Simulation summary

At the r²SCAN+rVV10 level, an Al3Ag(010) slab (Pmmn, orthorhombic) (8.0 Å slab) shows a calculated band gap of 0.00 eV.